Computed values

Task: estimate the MACE-MPA-0 (machine-learned potential) result for BaSrNb<sub>4</sub>O<sub>12</sub> in #10 (remark: doubtful: the cell and its end members may not have kept one structure).
Answer: energy of mixing from BaNb2O6 and SrNb2O6 in the Pbam structure 3.758 meV/atom